Calculated properties

Formula & Space group & Functional & Result \\
\hline
orthorhombic zirconium titanium vanadium arsenide Zr$_2$TiVAs$_2$ & Immm & PBEsol+DMFT & largest paramagnetic-state d-shell local moment at long times 0.255 μB; largest instantaneous d-electron local moment 1.845 μB; effective mass enhancement 1.190 \\
monoclinic Sc-Mn-Sn compound Sc$_2$Mn$_3$Sn & C2/m & PBEsol+DMFT & largest paramagnetic-state d-shell local moment at long times 3.228 μB; largest instantaneous d-electron local moment 3.430 μB \\